Computed values

Calculations on neutral O in an interstitial position in Ta₃WC₃ [R3m] (28-atom cell) with DFT-r2SCAN yield a largest shift of a host atom of 0.075 Å.